We ran HSE06 on Al3B2P3Sb2 (No. 160) (in the Al3B2P3As2 lattice) and found that its calculated band gap is 0.00 eV.
We ran vdW-DF-cx on BaY2O4 (Fd-3m) (+1.5% biaxial strain in the (110) plane) and found that its calculated band gap is 3.34 eV.
When CoNbP (No. 189) is calculated with SOGGA, the density of states within about 0.2 eV of the Fermi level is 0.792 states/eV per atom.
We ran r²SCAN on Y3C2 (No. 12) and found that its volume is 21.3 Å³ per atom.